{"compound": "Co-Pt-Pd-Ni compound Co4PtPd2Ni3", "space_group": "P4mm, No. 99", "method": "DFT-PBEsol", "energy of formation [eV/atom]": 0.1}
{"compound": "lead beryllium sulfide Pb3Be2S5", "space_group": "C2/m, No. 12", "method": "DFT-HSE06", "energy of formation [eV/atom]": -0.5}
{"compound": "CdPbSSe", "space_group": "Cm, No. 8", "method": "AM05", "remark": "doubtful: it includes the strain energy of another functional's geometry", "energy of formation [eV/atom]": -0.5}
{"compound": "I2Sr2Te", "space_group": "R-3m, No. 166", "method": "MACE-MPA-0+D3(BJ) (machine-learned potential)", "energy of formation [eV/atom]": -1.9}
{"compound": "Co-Pt compound CoPt4", "space_group": "I4/mmm, No. 139", "method": "DFT (LDA)", "energy of formation [eV/atom]": 0.0}
{"compound": "W-Pt compound W8Pt", "space_group": "I4/mmm, No. 139", "method": "PET-MAD-S 1.6 (machine-learned potential)", "energy of formation [eV/atom]": 0.0}
{"compound": "TaSeS", "space_group": "R3m", "system": "R3m order with 15% unlike pairs", "method": "r²SCAN+D3(BJ)", "energy of formation [eV/atom]": -1.1}
{"compound": "Ga3NiPdPtZr3", "space_group": "P-62m, No. 189", "method": "MACE-MPA-0 (machine-learned potential)", "energy of formation [eV/atom]": -0.8}